PBE gives a neutral gallium-on-arsenic antisite defect (GaAs) (site 2 of 6) in In$_3$GaAl$_2$As$_6$ in P3m1 (36-atom cell, from the pure elements) (remark: doubtful: it includes the strain energy of another functional's geometry) a formation energy of 1.97 eV. WC predicts that the (1 0 0) surface plane of WGeSi in I4mm (4.9 Å film) (remark: doubtful: it includes the strain energy of another functional's geometry) has a surface energy σ of 2.36 J/m2.